With PET-MAD-S 1.6 (machine-learned potential), we obtain for Zn₂IrTi (space group F4̄3m, #216) (remark: without LO-TO splitting) a top optical phonon of 249 cm-1.